DFT results

bare rutile SnO2(110), ordered monolayer of the phosphonic acid C11H23O3P (R-PO(OH)2 → RPO3H* + H*, R = undec-10-enyl, H* on a surface anion), molecules packed at 3.11 per nm², 2 to a cell by rev-vdW-DF2 (remark: this kind of calculation missed its lab check; sensitive to the slab's thickness; a proton has passed between the heads, so the equation gives their average form) => d_SAM (top uncoated-surface atom to top adsorbate atom, excl. H) 9.7 Å
ZrO2(001) (monoclinic, clean surface), ordered monolayer of the thiol C4H10S (R-SH → RS* + H*, R = butyl, H* on a surface anion), molecules packed at 2.48 per nm², 2 to a cell by rev-vdW-DF2 (remark: this kind of calculation missed its lab check) => d_SAM (top uncoated-surface atom to top adsorbate atom, excl. H) 4.2 Å
bare tetragonal SrTiO3(001), TiO2-ended, ordered monolayer of the amine C6H7N (R-NH2 → RNH2*, R = phenyl), 2.2 molecules per nm², 2 per cell by rev-vdW-DF2 (remark: this kind of calculation missed its lab check) => d_SAM (top uncoated-surface atom to top adsorbate atom, excl. H) 3.8 Å
bare rutile TiO2(110), ordered monolayer of the thiol C12H23F3S (R-SH → RS* + H*, R = 12,12,12-trifluorododecyl, H* on a surface anion), 3.92 molecules per nm², 3 per cell by rev-vdW-DF2 (remark: this kind of calculation missed its lab check; sensitive to the slab's thickness; not every molecule is bonded to the surface; protons moved, so the layer isn't quite the equation's product) => d_SAM (top uncoated-surface atom to top adsorbate atom, excl. H) 13.5 Å
α-quartz SiO2(10-10) with 7.6 vicinal silanols per nm², ordered monolayer of the silanetriol C8H20O3Si (O-H* + R-Si(OH)3 → O-Si(OH)2R* + H2O, R = octyl), molecules packed at 3.82 per nm², 1 to a cell by rev-vdW-DF2 (remark: this kind of calculation missed its lab check; the silanes aren't cross-linked) => d_SAM (top uncoated-surface atom to top adsorbate atom, excl. H) 8.8 Å
clean Al(111), ordered monolayer of the thiol C6H5F9S (R-SH → RS* + ½ H2, R = 1H,1H,2H,2H-perfluorohexyl), molecules packed at 2.42 per nm², 1 to a cell by rev-vdW-DF2 (remark: this kind of calculation missed its lab check) => d_SAM (top uncoated-surface atom to top adsorbate atom, excl. H) 7.7 Å
bare rutile GeO2(110), ordered monolayer of the amine C6H7N (R-NH2 → RNH2*, R = phenyl), molecules packed at 4.2 per nm², 3 to a cell by rev-vdW-DF2 (remark: this kind of calculation missed its lab check; sensitive to the slab's thickness; not every molecule is bonded to the surface) => d_SAM (top uncoated-surface atom to top adsorbate atom, excl. H) 4.5 Å
unfunctionalized NiAl(110), ordered monolayer of the thiol C12H26S (R-SH → RS* + ½ H2, R = dodecyl), molecules packed at 3.46 per nm², 2 to a cell by rev-vdW-DF2 (remark: this kind of calculation missed its lab check) => d_SAM (top uncoated-surface atom to top adsorbate atom, excl. H) 10.7 Å
clean Ta(110), ordered monolayer of the alkyne C10H18 (R-C≡CH → RCC* + ½ H2, R = octyl), molecules packed at 5.21 per nm², 2 to a cell by rev-vdW-DF2 (remark: this kind of calculation missed its lab check) => d_SAM (top uncoated-surface atom to top adsorbate atom, excl. H) 11.8 Å
bare Ir(111), ordered monolayer of the phosphonic acid C18H39O3P (R-PO(OH)2 → RPO3* + H2, R = octadecyl), 4.49 molecules per nm², 2 per cell by rev-vdW-DF2 (remark: this kind of calculation missed its lab check) => d_SAM (top uncoated-surface atom to top adsorbate atom, excl. H) 20.5 Å
bare Cu(100), ordered monolayer of the carboxylic acid C8H8O2 (R-COOH → RCOO* + ½ H2, R = benzyl), 4.51 molecules per nm², 2 per cell by rev-vdW-DF2 (remark: this kind of calculation missed its lab check) => d_SAM (top uncoated-surface atom to top adsorbate atom, excl. H) 7.3 Å
unfunctionalized TiN(100), ordered monolayer of the phosphonic acid C6H2F5O3P (R-PO(OH)2 → RPO3H* + ½ H2, R = pentafluorophenyl), molecules packed at 3.2 per nm², 2 to a cell by rev-vdW-DF2 (remark: this kind of calculation missed its lab check) => d_SAM (top uncoated-surface atom to top adsorbate atom, excl. H) 7.9 Å
clean Ru(0001), ordered monolayer of the phosphonic acid C6H2F5O3P (R-PO(OH)2 → RPO3H* + ½ H2, R = pentafluorophenyl), molecules packed at 2.65 per nm², 1 to a cell by rev-vdW-DF2 (remark: this kind of calculation missed its lab check) => d_SAM (top uncoated-surface atom to top adsorbate atom, excl. H) 8.7 Å
unfunctionalized GaN(10-10), ordered monolayer of the thiol C6H6S (R-SH → RS* + H*, R = phenyl, H* on a surface anion), molecules packed at 3.04 per nm², 1 to a cell by rev-vdW-DF2 (remark: this kind of calculation missed its lab check) => d_SAM (top uncoated-surface atom to top adsorbate atom, excl. H) 4.8 Å
4H-SiC(0001), with one OH on each top Si atom, ordered monolayer of the aminosilane C15H35NOSi (O-H* + R-SiMe2(NMe2) → O-SiMe2R* + HNMe2, R = 11-hydroxyundecyl), 3.05 molecules per nm², 1 per cell by rev-vdW-DF2 (remark: this kind of calculation missed its lab check; on the hexagonally stacked one of this polytype's two terraces) => d_SAM (top uncoated-surface atom to top adsorbate atom, excl. H) 12.1 Å
clean Ag(111), ordered monolayer of the phosphonic acid C11H25O4P (R-PO(OH)2 → RPO3H* + ½ H2, R = 11-hydroxyundecyl), molecules packed at 3.47 per nm², 1 to a cell by rev-vdW-DF2 (remark: this kind of calculation missed its lab check) => d_SAM (top uncoated-surface atom to top adsorbate atom, excl. H) 12.1 Å